Calculated properties

Calculations on the band of the bend of OH bonded to B and Hf (the higher in wavenumber of 2 such; one mode per cell) at the reacting site after the step B-O-H* + HfCl4 → B-O-HfCl3* + HCl (earlier: BCl3 binds at O-H and loses Cl as HCl, then H2O replaces the grafted group's Cl with OH, releasing HCl (twice)) on α-cristobalite SiO2(101) surface with 4.9 single silanol groups per nm² (1.6 nm² cell) with GGA-PBEsol (remark: such values missed their lab check in r2SCAN+rVV10; the product may have lower forms) yield a harmonic wavenumber of 950 cm-1.
Calculations on the band of the N-H stretch of NH bonded to Hf and Si (one mode per cell) at the reacting site after the step N-H* + N-HfCl3* → (N)2HfCl2* + HCl (earlier: HfCl4 binds at N-H and loses Cl as HCl) on β-Si3N4(0001) with NH2 and NH coverages of 6.0 and 6.0 nm⁻² (1.5 nm² cell) with rev-vdW-DF2 (remark: such values missed their lab check in r2SCAN+rVV10; the product may have lower forms) yield a harmonic wavenumber of 3343 cm-1.
With rev-vdW-DF2, we obtain for the band of the C-C stretch of CH bonded to two C and Ru (mixed with the bend of CH bonded to two C and Ru; 3 modes per cell) at the reacting site after the step O-H* + Ru(EtCp)(dmpd) → O-Ru(EtCp)* + Hdmpd (dmpd = 2,4-dimethylpentadienyl) on hydroxylated monoclinic HfO2(-111), with 2.3 terminal OH and 2.3 bridging OH per nm² (1.3 nm² cell) (remark: such values missed their lab check in r2SCAN+rVV10; the product may have lower forms) a harmonic wavenumber (intensity-weighted mean) of 1362 cm-1.
Calculations on the band of the symmetric C-H stretch of CH3 bonded to three Ru (one mode per cell) at the reacting site after the step SiMe3* → SiMe2* + Me* (earlier: SiMe3(NMe2) dissociates at its bond to NMe2) on bare (0001)-oriented Ru (1.0 nm² cell) with rev-vdW-DF2 (remark: such values missed their lab check in r2SCAN+rVV10; the product may have lower forms) yield a harmonic wavenumber of 2706 cm-1.